DFT results

formula & case & method & remark & overall energy barrier including desorption (largest rise from any state to a subsequent one) [eV] \\
\hline
hydroxylated HfO₂(1̄11) of the monoclinic phase, with 2.3 terminal and 2.3 bridging OH groups and 2.3 H₂O per nm² & reaction O-H* + HfCl4 → O-HfCl3* + HCl (first ligand exchange), simulation cell of area 1.31 nm² & r²SCAN+rVV10 & this method missed its lab check on barriers; a higher saddle may lie on the way; other bonds change too; the path ends above the lowest product, and the step's own rise may be far lower; the products lie above the transition state; the saddle covers only part of the step; the saddle may be that of another motion & 2.01 \\